Computed values

At the r2SCAN+rVV10 level, PdPt2S6 [R-3m, rhombohedral] shows a mean atomic volume of 18.9 A^3/atom.